With PBE+D3(BJ), we obtain for a sheet of 4H-NbSe2 (P-6m2) (5 layers) an average nearest-neighbour interatomic distance of 2.591 Å, a vertical distance between the top and bottom atoms of 28.00 Å and an average interlayer spacing of 6.154 Å.